r2SCAN0 run on orthorhombic Ge1 O4 Sr2 in #40, (010) biaxial strain, ε = -2% finished: calculated bandgap = 6.00 eV